{"compound": "ZnFe2O4", "space_group": "I41/amd", "method": "r2SCAN", "strong-absorption onset (α = 10 μm⁻¹) [eV]": 1.511, "reflectivity R(λ = 589 nm) [%]": 19.76, "real part of the complex refractive index at 589 nm": 2.019, "k at 589 nm": 0.975, "real part of the complex refractive index at 193 nm": 1.446, "k at 193 nm": 1.285, "observed": "ZnFe2O4 (franklinite, Fd-3m): refractive index 2.36 (at 589 nm)"}
{"compound": "VO2", "space_group": "Fm-3m", "method": "r2SCAN", "unit-cell parameter a [Å]": 4.718, "density ρ [g/cm3]": 5.245, "average distance from each atom to its closest neighbor [Å]": 2.043, "shortest V–X distance (X any atom) [Å]": 2.043, "observed": "VO2 (P21/c): density 4.65 g/cm³"}
{"compound": "MgNb5O12", "space_group": "C2", "method": "r2SCAN", "heat of formation [eV per atom]": -2.71}
{"compound": "PtGe2O4", "space_group": "P2_1/c", "method": "evGW@r²SCAN", "calculated lowest direct band-gap energy E_dir [eV]": 2.301, "median of the energy distribution of optical transitions [eV]": 7.602}